Compound	Symmetry	Case	Functional	Remark	Result	experiment
In3Se2S	-	2D form	r2SCAN	doubtful	E_vac − E_VBM 6.28 eV	-
rhombohedral InScO3	R32	+0.5% strain applied along the [1-100] axis	SevenNet-l3i5 (machine-learned potential)	-	average volume per atom 12.6 A^3/atom	-
L12 TiPt3	Pm-3m	-	PET-OMat-S (machine-learned potential)	-	vL (polycrystal) 4.619 km s⁻¹; transverse wave speed cT in a polycrystalline solid 2.452 km s⁻¹; elastic Debye temperature θD 328.2 K	-
SrGa2	P6/mmm	-	PBEsol	-	elastic tensor component C13 21.96 GPa; elastic tensor component C33 66.42 GPa; elastic tensor component C44 29.34 GPa; melting point 1201 K; Voigt-Reuss-Hill Poisson ratio ν_VRH 0.206; vL (polycrystal) 4.291 km s⁻¹	melting point 1045 °C (congruent, thermal analysis)